Crystal  Symmetry  Theory  Remark  Result
stannite-type Cu2MnGeTe4  -  r2SCAN+rVV10  -  absolute value of eQV_zz/h at the manganese nucleus 10.6 MHz; frequency of the uppermost Mn NQR line 3.17 MHz; principal component of the electric field gradient at the germanium site 0.147 ×10²¹ V/m²; germanium electric field gradient (EFG) asymmetry parameter 0.70; absolute value of eQV_zz/h at the germanium nucleus 0.697 MHz; frequency of the uppermost Ge NQR line 0.111 MHz
tetragonal ordered Ba0.25Ca0.75Zn  P4/mmm  DFT (r2SCAN)  -  modulus of rigidity 18.1 GPa; elastic modulus (E) 45.5 GPa; Poisson coefficient 0.26; ρ_calc 4.01 g/cm³; bulk modulus 31.3 GPa; universal elastic anisotropy (A_U) 0.35
rhombohedral BaIrSb2  R-3m  r2SCAN+rVV10  -  Sb 5p electron count per atom (filled states) 3.7; occupied Sb 5p band centre relative to E_F -3.27 eV
monoclinic LiBrF6  C2/m  r2SCAN+rVV10  -  valence band DOS mass 6.7 m_0; N_v at 300 K 4.4e+20 cm⁻³; splitting of the top two valence bands 1.38 eV
TiPtIn  P-62m  DFT (r2SCAN)  -  In 5p electron count per atom (filled states) 2.5; occupied In 5p band centre relative to E_F -3.48 eV
KMnAs  P4/nmm  r2SCAN+rVV10  -  distance between the nearest manganese and arsenic atoms 2.60 angstrom; distance between the nearest potassium and arsenic atoms 3.33 angstrom
orthorhombic Ir5PtAl6  Cmmm  DFT (r2SCAN)  -  modulus of rigidity 115 GPa; elastic modulus (E) 298 GPa; Poisson coefficient 0.29; ρ_calc 13.4 g/cm³; bulk modulus 240 GPa; universal elastic anisotropy (A_U) 0.71
rhombohedral Sc3Co7Ni2  R-3m  r2SCAN+SOC  -  anisotropy constant K 2.12 MJ/m³; MAE 0.30 meV per magnetic atom; magnetocrystalline anisotropy field μ₀H_A 7.2 T; magnetic hardness parameter √(K/(μ₀M_s²)) 2.22; upper limit of the energy product 108 kJ/m³; magnetic polarization J (spin only) 0.74 T
monoclinic C16H14INO  P21  DFT (r2SCAN)  -  r2SCAN band gap without spin-orbit coupling 3.41 eV
cubic AuZnGa  F-43m  DFT (r2SCAN)  metallic, and in good metals electrons carry most of the heat  bulk-to-shear modulus ratio 8.31; longitudinal speed of sound 3.37 km/s; v_t 1.08 km/s; average sound velocity 1.24 km/s; Debye temperature 139 K; κ_L,min 0.44 W/(m K)
cubic MgIrPtGa  F-43m  DFT (r2SCAN)  -  DOS at E_F 0.38 per eV per atom
monoclinic IrPTe  P21/c  hybrid DFT (HSE06)  -  computed minimum vertical gap between the valence and conduction bands 1.71 eV; computed SOC-corrected band gap 1.24 eV; computed E_g^dir (with SOC) 1.55 eV
orthorhombic GeV2O4F2  Pnma  r2SCAN+U  -  modulus of rigidity 63.2 GPa; elastic modulus (E) 161 GPa; Poisson coefficient 0.27; ρ_calc 4.44 g/cm³; bulk modulus 116 GPa; universal elastic anisotropy (A_U) 0.28
hexagonal BaFe4O7  P63/m  r2SCAN+U  -  dE_g/dP -4.2 meV/GPa; computed ∂E_g/∂(ln V) 0.56 eV; computed volume deformation potential of the minimum direct band gap 0.28 eV; logarithmic derivative of the magnetic moment with respect to volume 0.12; bulk modulus 133 GPa
Y3GeO7  C2221  GW (G0W0 from r2SCAN)  -  computed band gap 1.68 eV
Au12Zn3Al  P4/mmm  DFT (r2SCAN)  -  ⟨ε_2^inter⟩ (800–2500 nm) 17